First-principles data

r2SCAN0 run on AlBP2 (No. 115), -0.5% [110] uniaxial strain finished: computed VBM–CBM gap = 2.1 eV
RS-DDH run on In4Se3S (R3m), +1% uniaxial strain along [11-20], other dimensions held finished: computed VBM–CBM gap = 1.2 eV